Calculated properties

TiMoSi2 (Immm, #71) by DFT (PBEsol) → density of states within about 0.2 eV of the Fermi energy 0.590 states/eV per atom, average band velocity magnitude at E_F 5.004 10⁵ m/s, G_Hill 77.93 GPa, Young's modulus E in the Hill approximation 203.9 GPa, direction-averaged Drude plasma frequency 5.602 eV, orientationally averaged ρλ figure of merit 8.856 10⁻¹⁶ Ω m²
ScPt2Ag (I4/mmm, #139) by rev-vdW-DF2 → density of states within about 0.2 eV of the Fermi energy 0.356 states/eV per atom, average band velocity magnitude at E_F 6.109 10⁵ m/s
NbRuIr2 (P4/mmm, #123) by HISS+SOC → density of states within about 0.2 eV of the Fermi energy 0.372 states/eV per atom, average band velocity magnitude at E_F 6.957 10⁵ m/s
gamma''-NbNi3 (I4/mmm), -1% uniaxial strain along [001] by MS-PBEl → density of states within about 0.2 eV of the Fermi energy 0.407 states/eV per atom, average band velocity magnitude at E_F 4.127 10⁵ m/s, strain energy per atom 0.908 meV atom⁻¹, uniaxial normal stress (compression negative) -2.316 GPa
CrB-type VB (Cmcm) by SCAN+rVV10 → density of states within about 0.2 eV of the Fermi energy 0.284 states/eV per atom, average band velocity magnitude at E_F 4.204 10⁵ m/s
AgAlSn (F-43m), on the lattice of PtAlSn by r2SCAN+rVV10 → density of states within about 0.2 eV of the Fermi energy 0.259 states/eV per atom, average band velocity magnitude at E_F 11.14 10⁵ m/s, direction-averaged Drude plasma frequency 6.689 eV, orientationally averaged ρλ figure of merit 13.08 10⁻¹⁶ Ω m²
CoNi7 (Fm-3m), on the lattice of CoIr7 by TM → density of states within about 0.2 eV of the Fermi energy 1.778 states/eV per atom, spin polarization ratio near the Fermi energy -80.96 %, largest atomic spin magnetic moment 2.028 μ_B
PrAgO (P4/nmm, #129) by r2SCAN meta-GGA → density of states within about 0.2 eV of the Fermi energy 1.071 states/eV per atom, spin polarization ratio near the Fermi energy 83.77 %, largest atomic spin magnetic moment 1.932 μ_B
BaPdSnSi2 (I4mm, #107) by WC → density of states within about 0.2 eV of the Fermi energy 0.362 states/eV per atom
MnRh2Al3 (P4/mmm, #123), +1.5% biaxial strain in the (001) plane by r2SCAN meta-GGA → density of states within about 0.2 eV of the Fermi energy 0.294 states/eV per atom, spin polarization ratio near the Fermi energy 19.70 %, largest atomic spin magnetic moment 3.088 μ_B, strain energy per atom 4.262 meV atom⁻¹, average in-plane stress (tensile positive) 3.090 GPa
TaPd2 (Immm, #71), -1.5% uniaxial strain along [001] by HSE06 hybrid DFT → density of states within about 0.2 eV of the Fermi energy 0.455 states/eV per atom, average band velocity magnitude at E_F 6.168 10⁵ m/s, strain energy per atom 3.011 meV atom⁻¹, uniaxial normal stress (compression negative) -4.040 GPa
TaCu3 (Pm-3m), on the lattice of VCu3 by rVV10 → density of states within about 0.2 eV of the Fermi energy 1.452 states/eV per atom, average band velocity magnitude at E_F 2.439 10⁵ m/s
YTiPt4Al2 (P-6m2, #187) by DFT-LDA → density of states within about 0.2 eV of the Fermi energy 0.657 states/eV per atom
Ag6In (C2/m, #12) by rev-vdW-DF2 → density of states within about 0.2 eV of the Fermi energy 0.279 states/eV per atom
TiV2Ru (F-43m, #216), at 9 GPa by MS2 → density of states within about 0.2 eV of the Fermi energy 1.104 states/eV per atom, average band velocity magnitude at E_F 3.932 10⁵ m/s
BaAg2Sn2 (I4/mmm, #139) by DFT (PBEsol) → density of states within about 0.2 eV of the Fermi energy 0.365 states/eV per atom
Mg6Rh2Pd (P-3m1, #164) by r2SCAN+SOC → density of states within about 0.2 eV of the Fermi energy 0.259 states/eV per atom
CV2 (P-3m1, #164), -2.4% uniaxial strain along [11-20] by HSE06 hybrid DFT → density of states within about 0.2 eV of the Fermi energy 0.223 states/eV per atom, strain energy per atom 5.035 meV atom⁻¹, uniaxial normal stress (compression negative) -8.543 GPa
TaRuN (P4/nmm, #129) by r2SCAN meta-GGA → density of states within about 0.2 eV of the Fermi energy 0.554 states/eV per atom, direction-averaged Drude plasma frequency 4.994 eV, basal-plane Drude plasma energy ħω_p 5.966 eV, intraband plasma energy for polarisation parallel to the c axis 1.905 eV, orientationally averaged ρλ figure of merit 11.32 10⁻¹⁶ Ω m², ρ_0λ within the basal plane 8.251 10⁻¹⁶ Ω m²
ordered Sn0.25Ge0.75 (R-3m, #166), +3% uniaxial strain along [11-20] by AM05 → density of states within about 0.2 eV of the Fermi energy 0.069 states/eV per atom, strain energy per atom 6.243 meV atom⁻¹, uniaxial normal stress (compression negative) 2.563 GPa
nickel(III) fluoride (Pm-3m, #221), on the lattice of TiF3 by r2SCAN+rVV10 (remark: doubtful) → density of states within about 0.2 eV of the Fermi energy 1.195 states/eV per atom, largest atomic spin magnetic moment 1.397 μ_B
NiCu4Al5 (P4/mmm) by LDA (VWN) → density of states within about 0.2 eV of the Fermi energy 0.231 states/eV per atom
WCu3 (Pm-3m, #221), on the lattice of WRu3 by r2SCAN meta-GGA → density of states within about 0.2 eV of the Fermi energy 1.046 states/eV per atom, average band velocity magnitude at E_F 2.418 10⁵ m/s, spin polarization ratio near the Fermi energy -61.54 %, largest atomic spin magnetic moment 1.179 μ_B, direction-averaged Drude plasma frequency 4.052 eV, orientationally averaged ρλ figure of merit 10.32 10⁻¹⁶ Ω m²
MgWRh2 (P4/mmm), +3% biaxial strain in the (100) plane by DFT-LDA → density of states within about 0.2 eV of the Fermi energy 0.684 states/eV per atom